First-principles data

At the r2SCAN+U level, Ba2CoPdO6 (C2/m) shows a plasma frequency of 0.53 eV, a rms Fermi velocity of 0.58 ×10⁵ m/s, a resistivity times mean free path of 113 ×10⁻¹⁶ Ω m², a lowest plasma frequency of 0.19 eV, a highest plasma frequency of 0.64 eV and a resistivity times mean free path along best axis of 78.5 ×10⁻¹⁶ Ω m². At the DFT (r2SCAN) level, Rh3OsPa4 (Pmm2, No. 25) shows a plasma frequency of 4.23 eV, a rms Fermi velocity of 3.63 ×10⁵ m/s, a resistivity times mean free path of 11.0 ×10⁻¹⁶ Ω m², a lowest plasma frequency of 3.08 eV, a highest plasma frequency of 5.00 eV and a resistivity times mean free path along best axis of 8.34 ×10⁻¹⁶ Ω m². At the r2SCAN+rVV10 level, Sn4BaSb2 (R-3m, No. 166) shows a plasma frequency of 4.09 eV, a rms Fermi velocity of 7.69 ×10⁵ m/s, a resistivity times mean free path of 24.0 ×10⁻¹⁶ Ω m², a lowest plasma frequency of 2.81 eV, a highest plasma frequency of 4.60 eV and a resistivity times mean free path along best axis of 19.1 ×10⁻¹⁶ Ω m². At the DFT (r2SCAN) level, Ga2HgLi8 (R-3m, No. 166) shows a plasma frequency of 5.72 eV, a rms Fermi velocity of 7.65 ×10⁵ m/s, a resistivity times mean free path of 12.1 ×10⁻¹⁶ Ω m², a lowest plasma frequency of 5.70 eV, a highest plasma frequency of 5.74 eV and a resistivity times mean free path along best axis of 11.9 ×10⁻¹⁶ Ω m². At the DFT (r2SCAN) level, AlAu4Cu5 (P-1, No. 2) shows a plasma frequency of 7.32 eV, a rms Fermi velocity of 10.3 ×10⁵ m/s, a resistivity times mean free path of 9.72 ×10⁻¹⁶ Ω m², a lowest plasma frequency of 6.85 eV, a highest plasma frequency of 7.87 eV and a resistivity times mean free path along best axis of 8.63 ×10⁻¹⁶ Ω m². According to DFT (r2SCAN), LaIrPdGa2 (P4/nmm) has a plasma frequency of 4.20 eV, a rms Fermi velocity of 4.11 ×10⁵ m/s, a resistivity times mean free path of 12.7 ×10⁻¹⁶ Ω m², a lowest plasma frequency of 2.34 eV, a highest plasma frequency of 4.87 eV and a resistivity times mean free path along best axis of 9.52 ×10⁻¹⁶ Ω m². According to DFT (r2SCAN), Rh3FeLa2As4 (P-4m2, No. 115) has a plasma frequency of 2.09 eV, a rms Fermi velocity of 2.78 ×10⁵ m/s, a resistivity times mean free path of 36.6 ×10⁻¹⁶ Ω m², a lowest plasma frequency of 1.05 eV, a highest plasma frequency of 2.45 eV and a resistivity times mean free path along best axis of 28.3 ×10⁻¹⁶ Ω m². According to DFT (r2SCAN), CuPtRuHf (Pmmm, No. 47) has a plasma frequency of 4.20 eV, a rms Fermi velocity of 3.68 ×10⁵ m/s, a resistivity times mean free path of 11.6 ×10⁻¹⁶ Ω m², a lowest plasma frequency of 3.48 eV, a highest plasma frequency of 4.82 eV and a resistivity times mean free path along best axis of 9.06 ×10⁻¹⁶ Ω m². According to r2SCAN+rVV10, Ge3Te4 (C2/m, No. 12) has a plasma frequency of 3.41 eV, a rms Fermi velocity of 6.00 ×10⁵ m/s, a resistivity times mean free path of 26.4 ×10⁻¹⁶ Ω m², a lowest plasma frequency of 3.26 eV, a highest plasma frequency of 3.61 eV and a resistivity times mean free path along best axis of 23.7 ×10⁻¹⁶ Ω m². At the DFT (r2SCAN) level, C15 Rh2Lu (Fd-3m, No. 227) shows a plasma frequency of 3.85 eV, a rms Fermi velocity of 4.42 ×10⁵ m/s and a resistivity times mean free path of 15.3 ×10⁻¹⁶ Ω m². At the DFT (r2SCAN) level, CaNi2Ga5 (Immm) shows a plasma frequency of 4.93 eV, a rms Fermi velocity of 7.69 ×10⁵ m/s, a resistivity times mean free path of 16.5 ×10⁻¹⁶ Ω m², a lowest plasma frequency of 4.46 eV, a highest plasma frequency of 5.51 eV and a resistivity times mean free path along best axis of 13.2 ×10⁻¹⁶ Ω m². According to DFT (r2SCAN), ZnIrSc4 (F-43m, No. 216) has a plasma frequency of 1.49 eV, a rms Fermi velocity of 1.40 ×10⁵ m/s and a resistivity times mean free path of 33.3 ×10⁻¹⁶ Ω m². At the DFT (r2SCAN) level, Al5Ag3Sr2 (Ibam, No. 72) shows a plasma frequency of 4.14 eV, a rms Fermi velocity of 5.73 ×10⁵ m/s, a resistivity times mean free path of 17.7 ×10⁻¹⁶ Ω m², a lowest plasma frequency of 4.09 eV, a highest plasma frequency of 4.17 eV and a resistivity times mean free path along best axis of 16.6 ×10⁻¹⁶ Ω m². At the DFT (r2SCAN) level, Nb2Ti3 (I4/mmm, No. 139) shows a plasma frequency of 3.57 eV, a rms Fermi velocity of 2.75 ×10⁵ m/s, a resistivity times mean free path of 11.6 ×10⁻¹⁶ Ω m², a lowest plasma frequency of 2.91 eV, a highest plasma frequency of 3.86 eV and a resistivity times mean free path along best axis of 10.1 ×10⁻¹⁶ Ω m². At the r2SCAN+rVV10 level, PdTeI (P42/mmc) shows a plasma frequency of 4.03 eV, a rms Fermi velocity of 7.85 ×10⁵ m/s, a resistivity times mean free path of 25.6 ×10⁻¹⁶ Ω m², a lowest plasma frequency of 1.25 eV, a highest plasma frequency of 6.76 eV and a resistivity times mean free path along best axis of 9.75 ×10⁻¹⁶ Ω m². According to DFT (r2SCAN), Au5Cu2La4 (P2/m, No. 10) has a plasma frequency of 3.49 eV, a rms Fermi velocity of 3.92 ×10⁵ m/s, a resistivity times mean free path of 17.2 ×10⁻¹⁶ Ω m², a lowest plasma frequency of 3.11 eV, a highest plasma frequency of 3.93 eV and a resistivity times mean free path along best axis of 14.3 ×10⁻¹⁶ Ω m². At the r2SCAN+rVV10 level, AlY4Se2 (Cmcm, No. 63) shows a plasma frequency of 2.15 eV, a rms Fermi velocity of 2.70 ×10⁵ m/s, a resistivity times mean free path of 30.9 ×10⁻¹⁶ Ω m², a lowest plasma frequency of 1.59 eV, a highest plasma frequency of 2.57 eV and a resistivity times mean free path along best axis of 22.6 ×10⁻¹⁶ Ω m². At the r2SCAN+rVV10 level, La2AsBr2 (P-3m1, No. 164) shows a plasma frequency of 2.85 eV, a rms Fermi velocity of 5.48 ×10⁵ m/s, a resistivity times mean free path of 33.5 ×10⁻¹⁶ Ω m², a lowest plasma frequency of 0.54 eV, a highest plasma frequency of 3.47 eV and a resistivity times mean free path along best axis of 22.6 ×10⁻¹⁶ Ω m². According to r2SCAN+U, CuCo2Fe3(PO4)6 (P1) has a plasma frequency of 0.21 eV, a rms Fermi velocity of 0.58 ×10⁵ m/s, a resistivity times mean free path of 673 ×10⁻¹⁶ Ω m², a lowest plasma frequency of 0.13 eV, a highest plasma frequency of 0.26 eV and a resistivity times mean free path along best axis of 477 ×10⁻¹⁶ Ω m². According to DFT (r2SCAN), RhAlLi4O6 (C2, No. 5) has a plasma frequency of 0.56 eV, a rms Fermi velocity of 0.87 ×10⁵ m/s, a resistivity times mean free path of 152 ×10⁻¹⁶ Ω m², a lowest plasma frequency of 0.45 eV, a highest plasma frequency of 0.64 eV and a resistivity times mean free path along best axis of 121 ×10⁻¹⁶ Ω m². At the r2SCAN+U level, Mn4SrF12 (Im-3m, No. 229) shows a plasma frequency of 2.39 eV, a rms Fermi velocity of 4.50 ×10⁵ m/s, a resistivity times mean free path of 39.6 ×10⁻¹⁶ Ω m² and a spin polarisation of current of 100 %. At the DFT (r2SCAN) level, Nb2ZrSi2 (P4/mbm, No. 127) shows a plasma frequency of 2.71 eV, a rms Fermi velocity of 4.31 ×10⁵ m/s, a resistivity times mean free path of 30.7 ×10⁻¹⁶ Ω m², a lowest plasma frequency of 2.49 eV, a highest plasma frequency of 3.09 eV and a resistivity times mean free path along best axis of 23.9 ×10⁻¹⁶ Ω m². At the DFT (r2SCAN) level, Zn2AuPt (I4/mmm, No. 139) shows a plasma frequency of 7.78 eV, a rms Fermi velocity of 10.3 ×10⁵ m/s, a resistivity times mean free path of 9.85 ×10⁻¹⁶ Ω m², a lowest plasma frequency of 6.99 eV, a highest plasma frequency of 9.14 eV and a resistivity times mean free path along best axis of 7.63 ×10⁻¹⁶ Ω m². According to DFT (r2SCAN), NiSiTe (Pca21, No. 29) has a plasma frequency of 1.48 eV, a rms Fermi velocity of 3.50 ×10⁵ m/s, a resistivity times mean free path of 81.7 ×10⁻¹⁶ Ω m², a lowest plasma frequency of 1.38 eV, a highest plasma frequency of 1.62 eV and a resistivity times mean free path along best axis of 66.2 ×10⁻¹⁶ Ω m².